DFT results

HSE06@PBE run on Ge3N8Si3 (space group Pm) finished: calculated energy band gap = 4.8 eV